DFT results

Task: estimate the HSE result for B on Si's site next to interstitial Co in diamond cubic Si in Fd-3m.
Answer: total magnetic moment in charge state 0 2 μB